First-principles data

Task: estimate the MACE-MPA-0 (machine-learned potential) result for Zn2Sc6O (space group Fm-3m) (remark: without LO-TO splitting).
Answer: maximum zone-center phonon frequency (no LO-TO splitting) 365 cm^-1